Computed values

According to HISS, the near-interface V_Ga-2H complex at Al2O3 on GaN(0001) (3.4 Å inside GaN from interface 1, Al2O3/GaN on the (0001) Ga face) (remark: one site in one model; includes a wider rearrangement of the stack; an unsure charge correction; the same calculation in HSE06 missed its lab check) has a transition level above valence band of GaN (+5/+3) of 0.67 eV.

At the HSE level, an O-vacancy–2H complex near the interface of a SiO2 overlayer on the polar GaN faces (Ga-face (0001) GaN/a-SiO2 interface 1, 0.7 Å into the SiO2) (remark: one site in one model; the passivant doesn't stay bonded at the defect; this method missed its lab check) shows a transition level above valence band of GaN (+4/+2) of 0.55 eV.

At the HISS level, a Si dangling bond (backed by three N) after F addition, near the interface of Si3N4 on the polar faces of GaN (N-face (000-1) GaN/a-Si3N4 interface 2, 1.0 Å into the Si3N4) (remark: one site in one model; the glass itself may hold the carrier; a lower structure may be missing; involves a charge at which the stack's own anions bond to each other; the carrier is trapped on other atoms nearby; the same calculation in HSE06 missed its lab check) shows a transition level above valence band of GaN (+2/+1) of 0.54 eV.

At the HISS level, a near-interface H interstitial at Al2SiO5 on GaN(0001) (3.3 Å into amorphous Al2SiO5 from interface 2, N face (000-1) of GaN against Al2SiO5, bonded to 1 O at charge +1 and to 2 Al at charge -1) (remark: one site in one model; a metastable level in HSE06; includes a wider rearrangement of the stack; not converged with the cell's size; the same calculation in HSE06 missed its lab check) shows a transition level above valence band of GaN (0/-1) of 1.09 eV.